DFT results

Formula & Space group & Theory & Highest long-lived on-site d-electron moment in the paramagnetic (PM) phase [μ_B] & Largest instantaneous d-electron local moment [μ_B] & m*/m$_{band}$ \\
\hline
hexagonal Fe$_2$Ge & P$\bar{6}$2m & PBEsol+DMFT & 1.936 & 2.369 & 4.064 \\